formula	symmetry	system	theory	remark	E_form [eV]
HfMoN2	P-6m2	neutral Mo vacancy, 32-atom cell, from the pure elements	r2SCAN	-	-0.29
Si3Ge2Sn	P3m1	point defect Va_Si^{×} (next to 1 Si and 3 Sn), 24-atom cell, from the pure elements	PBEsol	-	1.24
nickel (Ni)	I4/mmm	point defect B_i^{×}, under +1.5% of biaxial strain in the (001) plane, 27-atom cell, from the pure elements	SevenNet-l3i5 (machine-learned potential)	-	-0.41
Zr3HfCN3	Pmmm	point defect N_C^{×}, 32-atom cell, from the pure elements	PBEsol	-	-1.78
Al2Ta3Ti3C4	P3m1	point defect Va_Al^{×} (next to 6 Al and 6 Ti), 48-atom cell, from the pure elements	r2SCAN	-	3.22
Si2CGe	P3m1	point defect Cu_i^{×}, 32-atom cell, from the pure elements	optB88-vdW	doubtful: it includes the strain energy of another functional's geometry	2.56
GST124 (GeSb2Te4)	-	point defect Te_Ge^{×} in a sheet, 28-atom cell, from the pure elements	PET-OMat-S (machine-learned potential)	-	0.47
GaTlSSe	P3m1	point defect Va_Se^{×} (next to 3 Tl), 32-atom cell, from the pure elements	PBE+D3(BJ)	-	0.90
WMoCuAl5	P4/mmm	neutral Al vacancy (next to 6 Al, 2 Cu, 2 Mo and 2 W), 32-atom cell, from the pure elements	PET-MAD-S 1.6 (machine-learned potential)	-	2.60
chalcopyrite-type zinc germanium phosphide	-	point defect Va_Ge^{×}, 32-atom cell, from the pure elements	r2SCAN	-	4.55
Ir4In5Ga3	P-43m	neutral Ga-on-In antisite (site 3 of 3), 48-atom cell, from the pure elements	PET-OMAD-S (machine-learned potential)	-	-0.63
PtSn3Se8	P-3m1	point defect Sn_i^{×}, 36-atom cell, from the pure elements	SCAN	doubtful: it includes the strain energy of another functional's geometry	0.77
AlBiSc2O6	R3	point defect Va_Bi^{×}, 40-atom cell, from the pure elements	LDA	doubtful: it includes the strain energy of another functional's geometry	4.36
beta-NaFeO2-type lithium thiogallate	-	point defect Li_S^{×} (site 1 of 2), 32-atom cell, from the pure elements	PBEsol+D3(BJ)	doubtful: it includes the strain energy of another functional's geometry	2.48
H2NiO2	P-3m1	neutral Ni vacancy, under +0.75% of biaxial strain in the (0001) plane, 45-atom cell, from the pure elements	r2SCAN+rVV10	doubtful: it includes the strain energy of another functional's geometry	2.99
Sn2GeSi	R3m	neutral Ge-on-Sn antisite (next to 1 Ge and 3 Sn), 28-atom cell, from the pure elements	PET-OMat-S (machine-learned potential)	-	-0.23
In7AlN8	Cm	neutral N vacancy (site 1 of 6), 32-atom cell, from the pure elements	PBEsol	-	1.92
theta-tantalum nitride	-	point defect Va_N^{×}, 36-atom cell, N-rich	PBE	doubtful: it includes the strain energy of another functional's geometry	5.16
hexagonal perovskite cesium magnesium chloride	-	point defect Va_Cs^{×}, 30-atom cell, from the pure elements	SevenNet-l3i5 (machine-learned potential)	-	3.96
NbTi3Si4	Pmmm	neutral Nb vacancy, 32-atom cell, from the pure elements	PBE	-	1.57
MoSSe	P3m1	point defect Va_S^{×} (site 4 of 4), 36-atom cell, from the pure elements	PBE+D3(BJ)	-	3.42
ordered Ge0.375Si0.625	Cm	point defect Va_Ge^{×} (site 2 of 3), 32-atom cell, Ge-rich	PBE	doubtful: it includes the strain energy of another functional's geometry	3.21
beta-Ge3N4	P63/m	neutral O interstitial, 28-atom cell, Ge-rich	PBE	doubtful: it includes the strain energy of another functional's geometry	1.22
Bi5SbTe6	P3m1	point defect Va_Bi^{×} (site 2 of 5), 36-atom cell, from the pure elements	PBE+D3(BJ)	doubtful	1.93
MoNb	Cmmm	point defect Nb_Mo^{×}, 32-atom cell, Mo-rich	rev-vdW-DF2	doubtful: it includes the strain energy of another functional's geometry	0.24
gamma-titanium aluminide	-	point defect Va_Ti^{×}, 32-atom cell, Ti-rich	vdW-DF-cx	doubtful: it includes the strain energy of another functional's geometry	2.15
lead tetrafluoride (PbF4)	I4/mmm	point defect Va_Pb^{×}, 25-atom cell, Pb-rich	PBE+D3(BJ)	-	11.78
B2 AuY	-	point defect Au_Y^{×}, 32-atom cell, Au-rich	PBE	doubtful: it includes the strain energy of another functional's geometry	-1.20
PdPtFe6	P4/mmm	point defect Va_Fe^{×} (site 2 of 2), 32-atom cell, from the pure elements	PET-OMat-S (machine-learned potential)	-	1.33
Mo2SSeTe2	P3m1	point defect Cu_i^{×}, 24-atom cell, from the pure elements	LDA	doubtful: it includes the strain energy of another functional's geometry	1.17
beta-lithium arsenate	-	point defect Li_i^{×}, 32-atom cell, from the pure elements	r2SCAN+D4	doubtful: it includes the strain energy of another functional's geometry	1.28
ordered Ge0.7Si0.3	Imm2	point defect Va_Ge^{×} (site 2 of 4), 30-atom cell, Si-rich	PBE	doubtful: it includes the strain energy of another functional's geometry	2.17